PBEsol run on La3AgAl3Ge2 in No. 189 finished: stiffness matrix element C33 = 145.0 GPa, stiffness matrix element C44 = 69.07 GPa, Poisson's ratio (Hill) = 0.293, longitudinal sound velocity v_l (polycrystalline) = 4.476 km/s, shear sound speed (polycrystalline) = 2.424 km/s, θ_D^el = 285.1 K
HSE06 run on Ga5AlSb4As2 in No. 156 finished: stiffness matrix element C33 = 122.0 GPa, stiffness matrix element C44 = 32.19 GPa, Poisson's ratio (Hill) = 0.241, estimated Vickers hardness (empirical correlation) = 5.156 GPa, longitudinal sound velocity v_l (polycrystalline) = 4.426 km/s, shear sound speed (polycrystalline) = 2.584 km/s
r2SCAN+rVV10 run on Hf5S2Se6Te2 in P3m1 finished: stiffness matrix element C33 = 36.36 GPa, stiffness matrix element C44 = 10.76 GPa, Poisson's ratio (Hill) = 0.216
PBEsol run on Y2ScAl6 in P6/mmm finished: stiffness matrix element C33 = 106.2 GPa, stiffness matrix element C44 = 78.00 GPa, Poisson's ratio (Hill) = 0.192, longitudinal sound velocity v_l (polycrystalline) = 6.789 km/s, shear sound speed (polycrystalline) = 4.193 km/s, θ_D^el = 510.3 K
PBEsol run on Ba8Ni3Pt in No. 166 finished: stiffness matrix element C33 = 15.93 GPa, stiffness matrix element C44 = 4.79 GPa, max. Γ phonon freq. (computed cell) = 115.5 cm^-1, mixing enthalpy with respect to R-3m Ba2Pt and R-3m Ba2Ni = 2.958 meV atom⁻¹, Poisson's ratio (Hill) = 0.287, longitudinal sound velocity v_l (polycrystalline) = 2.141 km/s
r2SCAN+rVV10 run on Ti2SSeTe2 in No. 156 finished: stiffness matrix element C33 = 39.31 GPa, stiffness matrix element C44 = 10.15 GPa, Poisson's ratio (Hill) = 0.243
PBEsol run on Ti4RuAlN2 in No. 187 finished: stiffness matrix element C33 = 378.0 GPa, stiffness matrix element C44 = 24.15 GPa, Poisson's ratio (Hill) = 0.344
PBEsol run on Pb2ZnSSe2 in No. 164 finished: stiffness matrix element C33 = 95.74 GPa, stiffness matrix element C44 = 27.57 GPa, Poisson's ratio (Hill) = 0.371, longitudinal sound velocity v_l (polycrystalline) = 3.360 km/s, shear sound speed (polycrystalline) = 1.524 km/s, θ_D^el = 177.6 K
PBEsol run on BaAu2Al3 in No. 191 finished: stiffness matrix element C33 = 167.9 GPa, stiffness matrix element C44 = 46.07 GPa, direction-averaged ω_p = 5.588 eV, Drude ħω_p (ab-plane component) = 5.246 eV, Drude ħω_p (c-axis component) = 6.215 eV, orientationally averaged ρλ figure of merit = 13.49 10⁻¹⁶ Ω m²
PBEsol run on Mo3Ta2NbC6 in No. 164 finished: stiffness matrix element C33 = 553.6 GPa, stiffness matrix element C44 = 253.8 GPa, Poisson's ratio (Hill) = 0.258, longitudinal sound velocity v_l (polycrystalline) = 7.580 km/s, shear sound speed (polycrystalline) = 4.331 km/s, θ_D^el = 653.2 K
HSE06 run on Nb2CrZn in P4/mmm finished: stiffness matrix element C33 = 223.6 GPa, stiffness matrix element C44 = 52.53 GPa, Poisson's ratio (Hill) = 0.339, longitudinal sound velocity v_l (polycrystalline) = 5.695 km/s, shear sound speed (polycrystalline) = 2.810 km/s, θ_D^el = 377.7 K
PBEsol run on Ba2SrAl2MoO9 in No. 164 finished: stiffness matrix element C33 = 323.6 GPa, stiffness matrix element C44 = 77.35 GPa, max. Γ phonon freq. (computed cell) = 767.9 cm^-1, mixing enthalpy with respect to P-3m1 Sr3Al2MoO9 and P-3m1 Ba3Al2MoO9 = 4.926 meV atom⁻¹, Poisson's ratio (Hill) = 0.271, longitudinal sound velocity v_l (polycrystalline) = 6.703 km/s